Task: estimate the r²SCAN result for Ba2Rh4Sb3As [P-4m2].
Answer: number of 5p electrons per antimony atom in filled states 3.6, centroid of the occupied Sb 5p PDOS (EF = 0) -3.45 eV, number of 4s electrons per arsenic atom in filled states 1.7, centroid of the occupied As 4s PDOS (EF = 0) -11.11 eV, number of 4p electrons per arsenic atom in filled states 3.7 and centroid of the occupied As 4p PDOS (EF = 0) -3.40 eV

Q: What does r²SCAN give for Y5CoZn4 [P4/mmm]?
A: The number of 4d electrons per yttrium atom in filled states is 2.5, the centroid of the occupied Y 4d PDOS (EF = 0) is -1.70 eV, the number of 3d electrons per cobalt atom in filled states is 7.8, the centroid of the occupied Co 3d PDOS (EF = 0) is -1.85 eV, the number of 3d electrons per zinc atom in filled states is 9.9 and the centroid of the occupied Zn 3d PDOS (EF = 0) is -7.19 eV.

Q: What does r²SCAN+rVV10 give for C18H18CoN4O6 [P-1]?
A: The number of 2p electrons per nitrogen atom in filled states is 3.6, the nitrogen 2p band centre (filled states only, valence band top at zero) is -6.30 eV, the number of 1s electrons per hydrogen atom in filled states is 0.6, the hydrogen 1s band centre (filled states only, valence band top at zero) is -7.32 eV, the number of 3d electrons per cobalt atom in filled states is 7.2 and the cobalt 3d band centre (filled states only, valence band top at zero) is -1.81 eV.

Q: What does r²SCAN+rVV10 give for C2H9Cl2N5 [P2_1/c]?
A: The number of 3p electrons per chlorine atom in filled states is 5.7 and the chlorine 3p band centre (filled states only, valence band top at zero) is -0.61 eV.

Task: estimate the r²SCAN result for Sc4Rh3Pd [R-3m].
Answer: number of 3d electrons per scandium atom in filled states 1.8, centroid of the occupied Sc 3d PDOS (EF = 0) -2.70 eV, number of 4d electrons per rhodium atom in filled states 8.4, centroid of the occupied Rh 4d PDOS (EF = 0) -2.91 eV, number of 4d electrons per palladium atom in filled states 9.3 and centroid of the occupied Pd 4d PDOS (EF = 0) -3.95 eV

Q: What does r²SCAN+U give for CaLaMnNbO6 [Pc]?
A: The number of 4d electrons per niobium atom in filled states is 2.5, the niobium 4d band centre (filled states only, valence band top at zero) is -4.90 eV, the number of 2p electrons per oxygen atom in filled states is 5.0 and the oxygen 2p band centre (filled states only, valence band top at zero) is -3.43 eV.

Q: What does r²SCAN give for Ti4VBi2 [I4/mcm]?
A: The number of 6p electrons per bismuth atom in filled states is 3.8 and the centroid of the occupied Bi 6p PDOS (EF = 0) is -2.63 eV.

Q: What does r²SCAN give for NiPd2Zn3 [P-3m1]?
A: The number of 3d electrons per nickel atom in filled states is 9.1, the centroid of the occupied Ni 3d PDOS (EF = 0) is -1.61 eV, the number of 4d electrons per palladium atom in filled states is 9.6, the centroid of the occupied Pd 4d PDOS (EF = 0) is -3.54 eV, the number of 3d electrons per zinc atom in filled states is 10 and the centroid of the occupied Zn 3d PDOS (EF = 0) is -7.49 eV.

Q: What does r²SCAN+U+rVV10 give for Li2AgMnBr6 [P1]?
A: The number of 4d electrons per silver atom in filled states is 9.7, the centroid of the occupied Ag 4d PDOS (EF = 0) is -3.18 eV, the number of 3d electrons per manganese atom in filled states is 5.2, the centroid of the occupied Mn 3d PDOS (EF = 0) is -3.76 eV, the number of 4p electrons per bromine atom in filled states is 5.6 and the centroid of the occupied Br 4p PDOS (EF = 0) is -2.25 eV.

Q: What does r²SCAN give for La2NiCu3Sn4 [P-4m2]?
A: The number of 5d electrons per lanthanum atom in filled states is 2.2, the centroid of the occupied La 5d PDOS (EF = 0) is -2.29 eV, the number of 4f electrons per lanthanum atom in filled states is 0.2, the centroid of the occupied La 4f PDOS (EF = 0) is -1.62 eV, the number of 3d electrons per nickel atom in filled states is 8.9 and the centroid of the occupied Ni 3d PDOS (EF = 0) is -1.53 eV.

Task: estimate the r²SCAN+U result for Li3MgNi3O8 [P1].
Answer: number of 3d electrons per nickel atom in filled states 8.0, nickel 3d band centre (filled states only, valence band top at zero) -3.96 eV, number of 2p electrons per oxygen atom in filled states 5.1 and oxygen 2p band centre (filled states only, valence band top at zero) -3.08 eV

Q: What does r²SCAN give for LaNiAl11 [C2/m]?
A: The number of 3p electrons per aluminum atom in filled states is 2.1 and the centroid of the occupied Al 3p PDOS (EF = 0) is -4.24 eV.